trigonal LiNbO3, Fe(Li), 1 in 8
functional: PBEsol
calculated HOMO-LUMO energy gap ΔEHL: 0.000 eV

orthorhombic Cd2OS (space group Cmc21, No. 36), V(S)^{0}, 32-atom cell
functional: SCAN+rVV10
calculated largest energy gap near the Fermi level: 1.223 eV
calculated HOMO-LUMO energy gap ΔEHL: 1.223 eV